Task: estimate the r2SCAN result for MoNi2Ga (P4/mmm).
Answer: mean atomic volume 12 Å³ per atom